compound, space group, case, method, remark, result
Mn3CoIr2Si6, C2/m, -, DFT-LDA, doubtful: it includes the strain energy of another functional's geometry, formation energy -0.52 eV per atom
HfZr3Sb2P2, P3m1, -, r2SCAN meta-GGA, -, density of states within about 0.4 eV of the Fermi level 0.287 states/eV per atom
CuGeAsSe, R3m, "(11-20) surface, 5.9 Å film", BEEF-vdW, -, work function 5.34 eV
Y2MnSnO6, R3, "neutral O vacancy (site 2 of 2), 40 atoms per supercell, pure elements as reference", DFT (PBEsol), -, formation energy 4.79 eV
Sc4SnGeO4, Cmmm, -, MGGAC, -, density of states within about 0.4 eV of the Fermi level 0.144 states/eV per atom
Ag2SbS3, Imm2, "(1 0 0) face, d_slab = 9.2 Å", PET-MAD-S 1.6 (machine-learned potential), "doubtful: the cells may differ in a second way, such as a distortion that only some of them made, so their differences needn't come from the stated change", surface energy 0.23 J/m²
VPO4F, C2/c, "neutral V vacancy, 28-atom cell", DFT (PBEsol), -, net spin moment of the cell 1 μB; largest spin moment on one atom 0.223 μB
elpasolite Cs2NaUCl6, -, "Se incorporated on the Cl sublattice, doped with 16.7% selenium", M06-2X, -, computed gap between filled and empty levels 5.314 eV; net spin moment of the cell 2 μB; largest spin moment on one atom 2.055 μB
SrV2O6, C2/c, "(001) surface, 8.4 Å film", DFT (PBEsol), -, surface energy 0.43 J/m²
Sn2SiTeSe2S, Cm, -, RPA@r2SCAN, -, formation energy -0.39 eV per atom
MgCd4S3Te2, I-4m2, -, r2SCAN meta-GGA, doubtful, hole mass (harmonic mean over directions) 0.393 m_e
Rh3Sn, I4/mmm, "(1 0 0) face, d_slab = 7.9 Å", r2SCAN meta-GGA, -, surface energy 1.82 J/m²
CsCl-type TiRu, -, "Rh incorporated on the Ru sublattice, 1 out of 16", SevenNet-0 (machine-learned potential), -, substitution energy -0.16 eV
ScTiAg4, P4/mmm, -, SevenNet-l3i5 (machine-learned potential), -, formation energy -0.12 eV per atom
ScCu2Si, Cmcm, "(0 0 1) face, d_slab = 9.5 Å", r2SCAN+D3(BJ)-ATM, -, work function 3.96 eV
Ru3Ir, P63/mmc, "(10-10) face, d_slab = 9.3 Å", HSE06 hybrid DFT, doubtful: it includes the strain energy of another functional's geometry, surface energy 3.37 J/m²
AgInSe2O8, C2/m, "neutral O vacancy (site 1 of 3), 36 atoms per supercell, pure elements as reference", r2SCAN+rVV10, -, formation energy 1.30 eV
HfTiGe, P-62m, -, PET-OMat-S (machine-learned potential), without LO-TO splitting, highest zone-center phonon 316 cm⁻¹
MgCd2S3, Cmc21, "(0 1 0) face, d_slab = 7.1 Å", HSE06 hybrid DFT, -, mean distance to the nearest neighbour 2.420 Å; distance between the film's outermost nuclei 5.272 Å; shortest distance between two atoms 2.341 Å
CoNi2Cu, R-3m, "(11-20) face, d_slab = 4.9 Å", BEEF-vdW, -, magnetic moment 0.77 μB per atom
Cr2Nb2C3Si, P3m1, "Sn incorporated on the Si sublattice (12-fold site), doped with 25% tin", DFT (PBEsol), doubtful, density of states within about 0.4 eV of the Fermi level 0.675 states/eV per atom; spin polarisation near the Fermi level 17.02 %; net spin moment of the cell 5.694 μB; largest spin moment on one atom 1.385 μB
RbMg4Bi3, P4/mmm, -, HSE06 hybrid DFT, -, computed widest gap near the Fermi level 1.020 eV; computed gap between filled and empty levels 1.020 eV
PtRh3Ni2Al6, I4mm, -, DFT (PBEsol), -, longitudinal speed of sound in a polycrystal 6.064 km/s; transverse speed of sound in a polycrystal 3.177 km/s; elastic Debye temperature 451.3 K
CoGa2, Fddd, "(010) surface, 6.5 Å film", r2SCAN meta-GGA, -, density of states within about 0.2 eV of the Fermi level 0.748 states/eV per atom
BaAlP2O8, P-3m1, -, MACE-MPA-0 (machine-learned potential), -, elastic constant C11 115.8 GPa; elastic constant C12 113.4 GPa; elastic constant C13 38.53 GPa; elastic constant C33 72.61 GPa; elastic constant C44 -25.17 GPa
Co3NiCu2, P-6m2, "(11-20) surface, 3.7 Å film", DFT (PBEsol), -, work function 4.53 eV
Rb2K2HgP2, R-3m, "S substituting for P, 1 in 8", mTASK, doubtful, net spin moment of the cell 1 μB
CsCl-type CoSi, Pm-3m, "Mn incorporated on the Co sublattice, 1 out of 16", PBEsol+DMFT, -, largest lasting moment of a d shell in the paramagnet 0.376 μB; largest instantaneous moment of a d shell 1.760 μB
V2PdAuS4, P-3m1, "Mn incorporated on the vanadium sublattice, 1 out of 8", r2SCAN meta-GGA, -, substitution energy 1.98 eV
KICl2, C2/c, "(001) surface, 13.0 Å film", HSE06 hybrid DFT, -, computed smallest direct gap 3.613 eV
MnNb2S6, -, "neutral S vacancy (site 1 of 3) in a sheet, 27-atom host supercell", DFT (PBEsol), not the ground state, height between the outermost atoms 3.613 Å; mean outward shift of the defect site's first shell of neighbours 0.185 Å; largest shift of a host atom 0.277 Å
RhPd2In4, I4/mmm, "neutral Rh-on-In antisite defect, 28 atoms per supercell, pure elements as reference", DFT (PBEsol), -, formation energy 0.73 eV